compound & symmetry & method & E$_{mix}$ (ref. LaGaO$_3$ and LaAlO$_3$, both R$\bar{3}$c) [meV atom⁻¹] \\
\hline
La$_4$AlGa$_3$O$_{12}$ & R$\bar{3}$, rhombohedral & PBEsol & 3.628 \\